Calculated properties

| Compound | Symmetry | Functional | Lattice parameter a [Å] | Cell parameter along the b axis [Å] | Lattice parameter c [Å] | Mass density [g/cc] | Average nearest-neighbour interatomic distance [Å] | min. O–1NN distance [Å] |
|---|---|---|---|---|---|---|---|---|
| Hf2NbO8Zr | Pmm2 | GGA-PBE | 3.591 | 3.592 | 10.40 | 8.281 | 2.061 | 2.043 |